According to CCSD(T)//ωB97X-D3(BJ), the gas-phase dissociative ionization e⁻ + Ta(SH)4 → Ta(SH)3 + SH⁺ + 2 e⁻ (remark: not checked against measurements; a ground state's spin is unsure) has a thermochemical reaction threshold ΔE(0 K) of 13.96 eV. At the B2GP-PLYP-D3(BJ)//ωB97X-D3(BJ) level, the gas-phase dissociative electron attachment e⁻ + InF → In + F⁻ (remark: not checked against measurements) shows a thermochemical reaction threshold ΔE(0 K) of 2.00 eV. According to r²SCAN-D4//ωB97X-D3(BJ), the gas-phase EI fragmentation GeCl(NH2) + e⁻ → [Ge(NH2)]⁺ + Cl + 2e⁻ (remark: not checked against measurements) has a thermochemical reaction threshold ΔE(0 K) of 11.18 eV. At the B2GP-PLYP-D3(BJ)//ωB97X-D3(BJ) level, the gas-phase dissociative ionization e⁻ + AlEtCl2 → AlEtCl⁺ + Cl + 2 e⁻ (remark: not checked against measurements) shows a thermochemical reaction threshold ΔE(0 K) of 11.85 eV. According to PBE0-D3(BJ)//ωB97X-D3(BJ), the gas-phase ion-pair formation e⁻ + i-C3F7 → CF3CCF3⁺ (rearranged) + F⁻ + e⁻ (parent molecule: heptafluoroisopropyl radical) (remark: not checked against measurements) has a thermochemical reaction threshold ΔE(0 K) of 9.87 eV. According to ωB97M-V//ωB97X-D3(BJ), the gas-phase dissociative electron attachment e⁻ + HfH(iPr)3 → Hf(iPr)3⁻ + H (remark: not checked against measurements) has a thermochemical reaction threshold ΔE(0 K) of 3.23 eV. At the PBE0-D3(BJ)//ωB97X-D3(BJ) level, the dissociative attachment of a free electron to RhOCl (gas phase, products RhO⁻ and Cl) (remark: not checked against measurements) shows a thermochemical reaction threshold ΔE(0 K) of 1.96 eV. At the B2GP-PLYP-D3(BJ)//ωB97X-D3(BJ) level, the gas-phase EI fragmentation AsOF3 + e⁻ → [AsF3]⁺ + O + 2e⁻ (remark: not checked against measurements) shows a thermochemical reaction threshold ΔE(0 K) of 15.04 eV.